Simulation summary

[r2SCAN] InGaZnO4 in the amorphous state, Zn atom (bonded to 4 O; 3.15 Å from the defect) at an O vacancy (charge 0; the missing O was bonded to 2 In, 1 Ga and 1 Zn; nearest metals In at 1.8 Å, Zn at 1.9 Å, Ga at 2.2 Å, In at 2.7 Å and Zn at 3.2 Å) (remark: not checked against measurements; a learned potential made the glass; with the core hole its sign may differ): Zn 1s binding energy shift without final-state effects, relative to the Zn average in the defect-free film = 0.06 eV, initial-state ΔBE(Zn 1s) vs. the same atom without the defect = 0.14 eV
[HISS] α-gallium nitride, Ga-on-N antisite, net magnetization 2 μB (q = +2), 3 μB (q = +1) (remark: this method missed its lab check): (+/2+) double donor level above the valence band = 1.48 eV, (+/2+) double donor level below the conduction band = 2.58 eV
[transition-state theory on RPBE with PBEsol's prefactor] single Ir adatom at a B-type step on Ir(111) with 50% Ni in the edge row, at every other site (remark: the same calculation in r2SCAN+rVV10 missed its lab check on barriers; the adatom is metastable, as it's lower once it enters or rearranges the surface; the added element's arrangement is assumed): per-path rate constant for hopping along the foot of the step at 25 °C = 0.0042 s⁻¹, per-path rate constant for hopping along the foot of the step at 100 °C = 3.5 s⁻¹, per-path rate constant for hopping along the foot of the step at 250 °C = 7700 s⁻¹, per-path rate constant for hopping along the foot of the step at 400 °C = 540000 s⁻¹
[r2SCAN] ruthenium (Ru) (space group P6_3/mmc), substitutional Sb solute on the Ru site at the (0001) deformation fault (I2) (remark: this method missed its lab check; the reference site may not be converged): Δγ per 1% of sites (dilute random solution estimate) = -46.7 mJ/m²